Task: estimate the PET-OMat-S (machine-learned potential) result for Au at the Zn position (Au_Zn) in Mg2O3Zn (P-3m1) (1 in 4).
Answer: substitution energy 4.5 eV